Simulation summary

When Co4Nb3Ta (Pm, no. 6) is calculated with r2SCAN+rVV10 (remark: doubtful: it includes the strain energy of another functional's geometry), the energy of mixing ΔE_mix (reference states: TaCo and NbCo, both in space group Cmcm) is 0.427 meV per atom. When Ta3Nb5Co8 (Cm) is calculated with vdW-DF2 (remark: doubtful: it includes the strain energy of another functional's geometry), the energy of mixing ΔE_mix (reference states: TaCo and NbCo, both in space group Cmcm) is -0.157 meV per atom.